Simulation summary

Compound  Space group  System  Functional  Remark  Relative energy E_rel (reference: Pm-3m structure) [meV/atom]
cubic barium zirconate  Pm-3m  initial symmetry R3m  SevenNet-0 (machine-learned potential)  -  0.00
As (arsenic)  P63/mmc  -  PBE+D3(BJ)  -  164.7
rhombohedral bismuth  R-3m  -  DFT-LDA  doubtful: it includes the strain energy of another functional's geometry  -31.72
Pd3Fe  I4/mmm  -  vdW-DF  doubtful: it includes the strain energy of another functional's geometry  -0.51
rhombohedral BaTiO3  R3m  -  RPBE  -  -24.08
tetragonal SrHfO3  I4/mcm  -  GGA-PBEsol  -  -32.27
cubic strontium titanate  Pm-3m  Pmmm prior to relaxation  DFT-LDA  doubtful: it includes the strain energy of another functional's geometry  0.04
simple cubic antimony  -  initial symmetry P21/m  r²SCAN+D3(BJ)  doubtful: it includes the strain energy of another functional's geometry  -15.57
rhombohedral perovskite BiAlO3  -  initial symmetry R3c  MACE-MPA-0 (machine-learned potential)  -  -74.63
PbHfO3 (lead hafnate)  P4mm  -  revTPSS  -  -26.81
orthorhombic strontium stannate  Pnma  -  GGA-PBE  -  -48.26
simple cubic tin  -  initial symmetry R-3m  PET-OMat-S (machine-learned potential)  -  -0.39